Q: What does r²SCAN+rVV10 give for the band of the symmetric Mo-O stretch of O bonded to Mo (one mode per cell) at the reacting site before the step O-H* + O-MoO2Cl* → (O)2MoO2* + HCl (earlier: MoO2Cl2 binds at O-H and loses Cl as HCl) on Si(100)-(2×1), with one OH and one H on each dimer, and every OH on the same side of the row (1.2 nm² cell) (remark: not checked against measurements)?
A: The infrared intensity (per cell, field normal to the surface) is 17 km/mol.

Q: What does r2SCAN give for ZnSe (F-43m) at a substitutional Br doping level of 6.9×10²⁰ cm⁻³ (Se-site dopant fraction x = 3.12%) (non-SOC calculation, ordered array of neutral impurities, host at its undoped r2SCAN lattice constants) (remark: not checked against measurements)?
A: The dopant scattering potential for electrons (rms matrix element times cell volume, between states 0.55 Å⁻¹ apart and 1.38 eV from the band edge) is 13 eV Å³.

Q: What does r²SCAN+rVV10 give for a single V adatom on Ta(110)?
A: The distance to the nearest Ta atom (at its lowest site) is 2.57 Å, the height above the clean surface's outermost atom (at its lowest site) is 1.90 Å, the Bader charge (at its lowest site) is 0.12 e and the magnitude of its Hirshfeld spin moment (at its lowest site) is 2.67 μB.

Task: estimate the LAK on r²SCAN geometries result for an O atom (bonded to 1 Ga and 2 Zn at 1.81 to 1.97 Å) (the higher in coupling of 2 such) in amorphous In-Ga-Zn-O (In:Ga:Zn = 1:3:6) (defect-free, melt-quenched sample 8) (remark: such values missed their lab check; a learned potential made the glass).
Answer: quadrupole coupling C_Q of ¹⁷O 4.31 MHz

Task: estimate the r²SCAN with semicore states result for an O atom (bonded to 4 Zn at 1.93 to 2.07 Å) in amorphous In-Zn-O with In:Zn = 1:5 (defect-free, melt-quenched sample 5) (remark: such values missed their lab check; a learned potential made the glass).
Answer: quadrupole coupling C_Q of ¹⁷O 2.60 MHz

Q: What does HSE06 ΔSCF on r²SCAN+rVV10 geometries give for a Zr atom (in C12H33N4Zr; bonded to 4 N, and to 2 O of the surface) of reacted Zr(NEtMe)4 (turned into C12H33N4Zr (with H from the slab, on Ga and O)) on amorphous InGaZnO4 with 6.9 OH groups/nm² (surface coverage 0.43 nm⁻²) (remark: its lab check passed, but had no case like this; one small patch, and a learned potential made the glass; the surface is metastable, as it has a lower form; its calibration, in a metal, may not carry over; other products may be lower; less sure for a transition metal in a compound)?
A: The core-level Zr 3d5/2 binding energy (from the vacuum level of the adsorbate-free surface, calibrated to one measured line) is 185.38 eV.

Task: estimate the PBEsol result for an ordered alloy with P substituting for 1 of 16 Mo atoms in Mo [Im-3m, no. 229] (neutral Mo15P supercell, space group Pm-3m, uniaxial tension along [100], transverse stresses relaxed).
Answer: true tensile stress (at 1% tensile strain) 3.13 GPa, true tensile stress (at 2.5% tensile strain) 7.39 GPa, true tensile stress (at 5% tensile strain) 13.5 GPa, true tensile stress (at 7.5% tensile strain) 18.6 GPa, true tensile stress (at 10% tensile strain) 22.4 GPa and true tensile stress (at 11.2% tensile strain) 23.5 GPa

Q: What does LAK with a full core hole on r²SCAN geometries give for an O atom (neighbours Zn at 1.99 Å (which has 4 O), In at 2.17 Å (6 O), In at 2.22 Å (5 O), In at 2.23 Å (6 O)) in amorphous In-Zn-O with In:Zn = 5:1 (non-defective cell, melt-quench realization 3, spectrum broadened by 1 eV, photon energies calibrated using the experimental ZnO peak) (remark: such values missed their lab check; a learned potential made the glass)?
A: The onset of the O K-edge absorption (where the cross-section reaches 0.25 Mb) is 531.59 eV, the centroid of the O K-edge absorption (over 528 to 548 eV) is 538.22 eV, the peak energy of the O K-edge absorption (1st of 3 peaks) is 533.8 eV, the peak energy of the O K-edge absorption (2nd of 3 peaks) is 536.6 eV and the peak energy of the O K-edge absorption (3rd of 3 peaks) is 538.5 eV.